Compound & Symmetry & Functional & Volume [Å³ per atom] \\
\hline
Ba2Pd6P3 & P-62m & DFT-r2SCAN & 19.8 \\